1. Ca2Ga2GeO7 melilite: r2SCAN+U, scaled to measurement r2SCAN+U-derived photon energy of Mn(II) emission 1.93 eV
2. AgInS5Zn3 [P1]: r2SCAN+U, scaled to measurement r2SCAN+U-derived photon energy of Mn(II) emission 2.07 eV
3. ordered Mg0.5Cd0.5Se0.5S0.5 [Pca21]: r2SCAN+U, scaled to measurement r2SCAN+U-derived photon energy of Mn(II) emission 2.31 eV